Relaxed structures from a DFT study of an O vacancy near the interface of amorphous La2O3 on amorphous HfO2

They can include metastable forms and reference structures, such as a clean host or a free molecule. Learned potentials proposed many of the starting structures, and made any amorphous part.

A reaction's end (H2Hf40La36O133), relaxed in HSE06:
211
Lattice="11 0 0 0 11 0 0 0 24.8596" pbc="T T T"
La 1.972 9.267 0.067
O 8.261 2.227 0.346
O 4.426 6.205 0.288
Hf 9.635 7.182 0.299
La 1.113 4.793 0.423
O 0.52 7.558 0.819
La 7.581 10.586 0.877
O 0.733 10.911 0.877
La 4.463 1.961 1.096
La 7.582 4.414 1.386
O 8.798 8.554 1.429
O 0.291 2.989 1.528
O 5.884 8.652 1.543
O 9.564 5.607 1.582
O 2.873 8.633 2.044
O 6.077 0.616 2.316
O 4.27 3.719 2.504
La 4.029 5.965 2.739
O 1.549 5.652 2.911
La 0.841 0.77 2.989
O 6.428 5.843 2.984
O 3.316 0.856 3.147
La 0.852 7.902 3.239
La 4.581 9.795 3.218
La 7.741 7.793 3.414
O 9.544 0.237 3.458
O 8.132 3.529 3.481
La 10.617 4.193 3.595
La 7.628 1.283 4.045
O 9.816 7.801 4.402
O 1.144 9.951 4.438
O 1.094 2.6 4.506
La 3.553 2.75 4.572
O 6.651 9.45 4.552
La 6.549 4.641 5.015
O 4.178 5.074 4.975
O 3.919 8.292 5.037
O 5.877 2.404 5.438
La 9.946 10.04 5.658
O 10.167 4.341 5.818
O 7.359 6.644 5.775
O 8.557 0.869 6.193
La 2.715 10.348 6.249
La 2.782 6.386 6.548
O 0.77 7.49 6.502
La 5.764 8.29 6.55
La 9.657 6.494 6.59
O 2.891 1.849 6.704
La 0.598 2.598 6.874
O 0.644 10.731 7.143
O 5.09 10.426 7.201
La 6.66 1.139 7.431
O 9.187 8.763 7.618
O 1.768 4.457 7.685
O 3.137 8.525 7.861
O 4.471 5.605 8.01
La 3.916 3.33 8.373
La 0.674 8.756 8.522
O 6.527 3.052 8.695
O 9.635 5.922 8.869
O 5.977 8.098 9.106
O 0.591 2.228 9.308
O 7.461 0.148 9.518
La 4.398 9.883 9.496
O 4.324 1.298 9.649
La 7.754 4.795 9.678
La 8.115 8.906 9.664
La 0.553 4.822 9.912
La 3.97 6.5 10.042
O 1.688 6.999 10.008
O 2.113 10.23 9.989
La 9.76 0.992 10.201
O 10.293 9.628 10.338
O 2.876 3.956 10.452
O 9.368 3.49 10.583
La 2.173 1.317 10.789
La 6.154 1.77 11.124
O 5.876 4.109 11.236
O 3.841 8.403 11.532
La 1.328 8.806 11.74
O 7.826 5.992 11.757
H 4.515 10.931 11.889
O 8.371 1.274 12.073
O 0.091 1.313 12.228
O 7.728 9.603 12.317
H 3.897 1.858 12.392
O 0.912 4.714 12.444
O 4.367 5.863 12.411
O 10.766 7.166 12.397
La 3.08 3.965 12.832
La 9.681 3.263 12.902
Hf 6.375 5.158 12.876
La 8.644 7.717 13.125
O 2.132 10.888 13.103
Hf 4.197 7.67 13.346
O 7.293 3.398 13.415
O 6.097 0.89 13.536
Hf 8.097 0.068 13.583
O 2.185 7.559 13.641
O 6.206 7.224 13.684
Hf 4.032 0.302 13.813
Hf 0.701 6.223 13.853
O 9.896 9.908 14.138
Hf 0.474 0.604 14.154
O 4.43 9.419 14.411
O 9.6 1.507 14.529
O 5.198 4.374 14.487
O 1.263 2.37 14.6
O 10.564 4.614 14.743
O 4.173 1.954 14.931
Hf 6.282 2.498 14.917
O 2.355 5.083 14.897
O 7.863 5.871 14.856
O 10.271 7.269 15.049
O 7.64 8.975 15.448
O 4.431 7.052 15.487
O 7.486 0.79 15.641
Hf 6.532 7.153 15.757
O 2.656 10.838 15.872
Hf 1.093 3.764 15.997
O 8.066 3.336 16.078
Hf 4.109 4.918 16.121
Hf 9.7 8.974 16.064
O 10.965 0.059 16.203
Hf 9.351 5.47 16.165
O 5.096 0.026 16.43
Hf 3.91 9.127 16.402
Hf 9.265 1.468 16.66
O 5.431 3.002 16.826
O 2.907 3.425 16.809
O 0.368 5.686 16.904
Hf 6.811 10.284 17.01
Hf 3.747 1.524 17.087
O 8.664 7.215 17.07
O 10.667 2.923 17.171
O 5.901 5.578 17.21
O 2.212 8.379 17.216
O 5.725 8.482 17.203
O 8.805 10.461 17.423
Hf 1.428 10.372 17.549
O 3.319 6.036 17.644
O 10.83 8.972 17.737
Hf 7.077 3.66 17.85
O 1.844 1.399 18.018
O 8.709 4.903 18.056
O 7.877 1.826 18.197
O 3.477 10.342 18.229
Hf 1.414 6.63 18.305
O 1.417 4.511 18.995
Hf 4.809 6.264 18.972
O 6.222 10.337 18.958
O 10.091 1.076 19.113
O 4.593 1.715 19.108
Hf 0.566 2.639 19.168
Hf 8.86 6.547 19.187
O 8.456 8.533 19.235
Hf 9.834 10.037 19.321
O 6.821 6.543 19.634
O 10.835 6.979 19.644
O 0.909 10.351 19.566
O 4.421 4.574 19.846
O 7.001 3.431 19.853
Hf 4.448 10.829 19.913
O 2.692 6.662 20.077
O 4.759 7.957 20.076
Hf 6.656 8.655 20.136
Hf 8.424 1.886 20.338
O 9.933 3.316 20.311
Hf 5.228 2.858 20.781
Hf 2.411 4.696 20.823
O 8.464 10.788 20.776
O 1.7 2.636 20.853
O 3.135 9.679 21.125
O 10.332 9.155 21.236
O 9.049 5.894 21.28
O 5.713 9.992 21.378
O 0.625 5.234 21.491
Hf 1.214 9.986 21.471
O 4.105 1.09 21.634
O 6.685 1.704 21.635
Hf 3.593 7.683 21.831
O 7.538 7.984 21.79
Hf 10.808 7.053 21.92
O 3.705 3.521 22.049
Hf 10.106 4.067 22.272
O 6.093 4.276 22.278
O 9.07 2.228 22.4
O 1.525 8.163 22.419
Hf 7.331 5.976 22.474
Hf 8.553 9.606 22.518
O 2.985 5.877 22.56
O 1.092 0.462 22.709
O 5.361 6.729 22.686
Hf 2.447 2.069 22.855
Hf 4.99 10.765 23.094
O 9.671 8.106 23.331
O 0.624 3.152 23.379
O 8.378 4.433 23.403
Hf 7.25 2.607 23.461
Hf 4.476 4.801 23.61
O 4.104 8.874 23.625
O 10.61 5.797 23.65
O 6.69 9.482 23.807
O 9.082 10.758 23.961
O 3.375 0.634 24.115
O 6.06 1.013 24.203
O 3.053 3.471 24.442
O 7.402 6.66 24.428
La 10.461 1.476 24.589
Hf 5.68 7.797 24.621
O 5.859 3.666 24.726

A reaction's end (Hf40La36O133), relaxed in HSE06:
209
Lattice="11 0 0 0 11 0 0 0 24.8596" pbc="T T T"
La 1.98 9.174 0.114
La 1.178 4.679 0.3
O 4.426 6.161 0.298
O 8.284 2.182 0.362
Hf 9.673 7.127 0.35
O 0.579 7.404 0.873
La 7.581 10.533 0.895
O 0.737 10.848 0.88
La 4.399 1.935 1.098
O 0.325 3.008 1.5
La 7.612 4.36 1.462
O 8.837 8.514 1.451
O 5.903 8.594 1.565
O 9.536 5.609 1.689
O 2.896 8.566 2.069
O 6.042 0.598 2.274
O 3.816 3.759 2.389
La 4.039 5.955 2.827
La 0.804 0.782 2.982
O 6.397 5.723 3.047
O 3.29 0.823 3.132
La 4.576 9.773 3.23
La 0.825 7.953 3.341
O 9.545 0.193 3.45
La 7.712 7.713 3.431
O 8.175 3.495 3.539
La 10.654 4.252 3.687
O 1.602 5.85 3.698
La 7.612 1.26 3.997
O 1.039 2.578 4.535
La 3.518 2.739 4.548
O 9.755 7.856 4.464
O 6.592 9.374 4.514
O 1.128 10.004 4.475
O 4.29 4.953 5.011
O 3.866 8.252 5.048
La 6.6 4.546 5.223
O 5.827 2.29 5.267
La 9.908 10.074 5.683
O 7.338 6.657 5.816
O 10.11 4.372 5.862
O 8.459 0.864 6.169
La 2.681 10.416 6.244
La 2.639 6.37 6.347
O 0.712 7.611 6.528
La 9.629 6.553 6.618
La 5.697 8.251 6.556
O 2.888 1.923 6.739
La 0.581 2.616 6.913
O 5.081 10.466 7.154
O 0.604 10.845 7.17
La 6.586 1.233 7.395
O 1.722 4.519 7.665
O 9.158 8.812 7.657
O 4.327 5.826 7.903
O 3.065 8.708 7.879
O 6.465 3.479 8.059
La 3.918 3.477 8.33
La 0.656 8.835 8.54
O 9.635 5.946 8.898
O 5.926 8.17 9.098
O 0.56 2.354 9.336
La 4.362 9.985 9.407
O 7.452 0.28 9.505
O 4.421 1.381 9.642
La 7.745 4.804 9.588
La 8.066 9.006 9.667
La 0.566 4.889 9.904
La 3.948 6.643 9.964
O 1.681 7.097 10.027
O 2.095 10.329 10.044
La 9.751 1.027 10.195
O 2.894 4.076 10.405
O 10.257 9.652 10.372
O 9.22 3.415 10.562
La 2.151 1.392 10.808
O 5.909 4.098 11.128
La 6.158 1.797 11.272
O 3.905 8.563 11.557
O 7.847 5.952 11.75
La 1.315 8.847 11.763
O 8.373 1.206 12.12
O 0.084 1.356 12.227
O 4.415 5.895 12.327
O 7.671 9.556 12.311
O 0.9 4.667 12.418
O 10.776 7.141 12.38
La 3.116 3.981 12.759
Hf 6.365 5.151 12.817
La 9.629 3.249 12.889
La 8.655 7.683 13.101
O 2.078 10.817 13.153
O 7.211 3.328 13.349
Hf 4.226 7.694 13.316
O 6.023 0.789 13.557
O 2.219 7.494 13.574
Hf 8.059 10.995 13.606
O 6.221 7.198 13.67
Hf 0.719 6.184 13.816
Hf 3.934 0.351 13.958
Hf 0.431 0.592 14.139
O 9.867 9.887 14.124
O 4.41 9.422 14.417
O 9.582 1.506 14.539
O 5.206 4.382 14.47
O 1.294 2.308 14.624
O 10.574 4.584 14.728
O 7.885 5.85 14.841
Hf 6.27 2.475 14.93
O 2.367 5.04 14.879
O 4.171 1.984 15.004
O 10.297 7.249 15.036
O 7.642 8.961 15.439
O 4.439 7.045 15.47
O 7.472 0.769 15.643
Hf 6.536 7.124 15.74
O 2.678 10.846 15.891
Hf 1.105 3.727 15.978
O 8.046 3.308 16.054
Hf 4.107 4.899 16.108
Hf 9.379 5.473 16.149
Hf 9.705 8.947 16.063
O 10.966 0.021 16.193
Hf 3.922 9.1 16.404
O 5.098 0.019 16.461
Hf 9.265 1.445 16.651
O 5.438 3.007 16.844
O 2.902 3.419 16.843
O 0.385 5.662 16.9
Hf 6.813 10.259 17.017
Hf 3.753 1.521 17.145
O 8.688 7.208 17.063
O 10.676 2.89 17.167
O 5.914 5.569 17.195
O 2.212 8.364 17.198
O 5.735 8.457 17.195
O 8.807 10.442 17.427
O 3.334 6.03 17.638
Hf 1.432 10.345 17.554
O 10.832 8.951 17.74
Hf 7.096 3.65 17.848
O 1.846 1.371 18.041
O 8.73 4.889 18.034
O 7.897 1.816 18.198
O 3.478 10.309 18.249
Hf 1.425 6.597 18.308
O 1.42 4.498 19.004
Hf 4.827 6.243 18.966
O 6.232 10.301 18.97
O 10.106 1.042 19.14
O 4.606 1.682 19.126
Hf 0.564 2.621 19.166
Hf 8.876 6.519 19.188
O 8.47 8.501 19.243
Hf 9.844 10.005 19.332
O 6.838 6.519 19.621
O 10.848 6.949 19.65
O 0.921 10.298 19.574
O 4.444 4.552 19.837
O 7.018 3.413 19.853
Hf 4.459 10.787 19.93
O 2.708 6.633 20.086
O 4.777 7.925 20.091
Hf 6.675 8.624 20.153
Hf 8.432 1.852 20.348
O 9.931 3.294 20.309
O 1.71 2.609 20.844
Hf 5.254 2.836 20.784
Hf 2.427 4.669 20.823
O 8.471 10.745 20.792
O 3.15 9.64 21.147
O 9.059 5.859 21.29
O 10.339 9.112 21.254
O 5.727 9.958 21.394
O 0.639 5.2 21.506
Hf 1.225 9.938 21.481
O 4.117 1.053 21.644
O 6.703 1.683 21.638
Hf 3.606 7.641 21.848
O 7.556 7.943 21.806
Hf 10.815 7.014 21.936
O 3.727 3.495 22.026
Hf 10.104 4.03 22.268
O 6.113 4.235 22.307
O 9.084 2.189 22.407
O 1.536 8.116 22.431
Hf 7.352 5.942 22.507
Hf 8.573 9.558 22.539
O 2.993 5.835 22.582
O 1.093 0.435 22.691
O 5.377 6.681 22.697
Hf 2.48 2.011 22.818
Hf 4.998 10.713 23.116
O 0.634 3.117 23.372
O 8.394 4.391 23.415
O 9.702 8.069 23.371
Hf 7.258 2.567 23.491
Hf 4.506 4.763 23.619
O 4.108 8.821 23.646
O 10.613 5.741 23.663
O 6.691 9.436 23.827
O 9.078 10.725 23.976
O 3.378 0.586 24.121
O 6.063 0.979 24.2
O 3.07 3.392 24.379
O 7.415 6.619 24.452
La 10.477 1.423 24.581
Hf 5.684 7.743 24.649
O 5.864 3.629 24.773
